DFT results

A (100) slab of PdCs2I2Cl4 (space group I4/mmm) (12.1-Å-thick slab) was studied in HSE06, where its surface energy γ equals 0.10 J/m2. Within PBEsol, a (11-20) slab of NiZrGe (space group P63mc) (4.1-Å-thick slab) is found to have a surface energy γ of 2.10 J/m2. A (10-11) slab of In6Cu7 (space group R-3m) (13.3-Å-thick slab) was studied in HSE06 (remark: doubtful: it includes the strain energy of another functional's geometry), where its surface energy γ equals 0.63 J/m2. Within HSE06, a (110) slab of Na3BrI2 (space group I4/mmm) (9.4-Å-thick slab) is found to have a surface energy γ of 0.09 J/m2. A (100) slab of Hg2MgS3 (space group Cmc21) (6.1-Å-thick slab) was studied in r2SCAN+rVV10+SOC (remark: doubtful: it includes the strain energy of another functional's geometry), where its surface energy γ equals 0.36 J/m2. A (100) slab of AgMo5 (space group P2/m) (5.3-Å-thick slab) was studied in EAM (force field), where its surface energy γ equals 2.43 J/m2. The (11-20) surface of Sc4InAl (space group P-6m2) (7.4 Å film) was studied in r²SCAN, where its surface energy γ equals 1.29 J/m2. The (110) surface of LiAuS2 (space group C2/m) (12.6 Å film) was studied in LDA (VWN) (remark: doubtful: it includes the strain energy of another functional's geometry), where its surface energy γ equals 1.34 J/m2. The (100) surface of Hf2Al (space group I4/mcm) (6.8 Å film) was studied in BLYP (remark: doubtful: it includes the strain energy of another functional's geometry), where its surface energy γ equals 1.59 J/m2. A (11-20) slab of Co2TiP2 (space group P-3m1) (3.6-Å-thick slab) was studied in PET-OMat-S (machine-learned potential), where its surface energy γ equals 1.77 J/m2. The (010) surface of Cd2HgZn2S5 (space group Cm) (7.9 Å film) was studied in Stillinger-Weber (force field), where its surface energy γ equals 0.95 J/m2. A (10-10) slab of Cu3Pt3Ti2 (space group R32) (4.0-Å-thick slab) was studied in r²SCAN, where its surface energy γ equals 1.80 J/m2. Within SevenNet-0 (machine-learned potential), a (110) slab of Cr5Mo4 (space group I4/mmm) (12.6-Å-thick slab) is found to have a surface energy γ of 2.65 J/m2. Within r²SCAN, the (100) surface of CdHg4Se4Te (space group I-4m2) (8.8 Å film) is found to have a surface energy γ of 0.19 J/m2. A (100) slab of ZnLiNaO2 (space group C2/m) (10.5-Å-thick slab) was studied in MACE-MPA-0+D3(BJ) (machine-learned potential), where its surface energy γ equals 0.88 J/m2. A (100) slab of AlZnZr2 (space group I4/mmm) (6.4-Å-thick slab) was studied in PET-OMat-S (machine-learned potential), where its surface energy γ equals 1.44 J/m2.